Simulation summary

half-Heusler YNiSb, (001)-plane biaxial strain: +1.6%
functional: r²SCAN
computed electronic band gap: 0.27 eV

Ir2Co2PtAl5 (No. 12)
functional: MS1
computed electronic band gap: 0.00 eV

Hg3Be2Se4Te (R3m)
functional: HISS
computed electronic band gap: 0.17 eV

FePt9Cu2 (No. 123)
functional: SOGGA
computed electronic band gap: 0.00 eV

Ga2Al3Sb5 (No. 8)
functional: HSE
computed electronic band gap: 1.42 eV

MgZnSn2Sb4 (No. 82)
functional: HISS
computed electronic band gap: 1.06 eV

Ag2InAsS4 (No. 39)
functional: r²SCAN
remark: doubtful: the cells may differ in a second way, such as a distortion that only some of them made, so their differences needn't come from the stated change
computed electronic band gap: 1.74 eV

C22H24S2 (No. 2)
functional: optB88-vdW
computed electronic band gap: 2.74 eV

Au4AgBi (C2/m)
functional: r²SCAN
computed electronic band gap: 0.00 eV

MoZrVS6 (No. 156)
functional: HSE
computed electronic band gap: 0.00 eV

davemaoite (CaSiO3) (No. 221), biaxially strained by -2.25% in the (001) plane, cell otherwise fixed
functional: r²SCAN
computed electronic band gap: 5.47 eV

Cu6Sn (No. 166), (10-10)-plane biaxial strain: +0.75%
functional: HSE
computed electronic band gap: 0.00 eV

Pb5SO8 (P21/c), +2% biaxial strain in the (001) plane
functional: HSEsol+SOC
computed electronic band gap: 3.15 eV

KMnVF6 (No. 149), (0001)-plane biaxial strain: -3%
functional: GGA-PBEsol
remark: doubtful: the gap is so narrow that the bands may be crossed or inverted
computed electronic band gap: 0.05 eV

Ta3NbW2C3 (No. 156), ordered, space group P3m1, 0% unlike pairs
functional: GGA-PBEsol
computed electronic band gap: 0.00 eV

Cr2B (I4/mcm)
functional: MS-PBEl
computed electronic band gap: 0.00 eV
experiment: band gap = 0 eV (tetragonal, metallic, no gap)

Cu5Cd2Al (No. 139)
functional: GGA-PBEsol
computed electronic band gap: 0.00 eV

BaCd2Pd (No. 63)
functional: HSE
computed electronic band gap: 0.00 eV

Pb6SiGeO2 (No. 123), in the Ca6SiGeO2 lattice
functional: r²SCAN
computed electronic band gap: 0.00 eV

3R-Ta2CS2 (No. 166)
functional: HISS
computed electronic band gap: 0.00 eV

Sn3CdO4 (No. 38)
functional: LDA
computed electronic band gap: 0.00 eV

BaSr4Sc (No. 38)
functional: GGA-PBEsol
computed electronic band gap: 0.00 eV

Ag2CdSiSTe3 (No. 8), ordered, space group Cm, 67% unlike pairs
functional: GGA-PBEsol
computed electronic band gap: 0.35 eV

TiVB2 (No. 26)
functional: LDA
computed electronic band gap: 0.00 eV

HfOI2 (R3m)
functional: PBE0
computed electronic band gap: 2.52 eV

TaMo2S3Se3 (No. 8)
functional: rev-vdW-DF2
computed electronic band gap: 0.00 eV

CuAuSn (No. 166), in the CuInSn lattice
functional: r²SCAN
computed electronic band gap: 0.00 eV

Ge2N2O (No. 36)
functional: LDA
computed electronic band gap: 2.76 eV

Na2SrSe2 (P-3m1), +2% biaxial strain in the (11-20) plane
functional: GLLB-SC
computed electronic band gap: 4.76 eV

C7H5F2NO (No. 4), under 6 GPa
functional: r2SCAN+D3(BJ)
computed electronic band gap: 3.47 eV

CrB (P63/mmc)
functional: PBEsol+SOC
computed electronic band gap: 0.00 eV
experiment: CrB (orthorhombic, Bf type, Cmcm): band gap = 0 eV (metallic, no gap)

UCo5Si3 (No. 123), biaxially strained by +2.25% in the (001) plane, cell otherwise fixed
functional: HSE
computed electronic band gap: 0.00 eV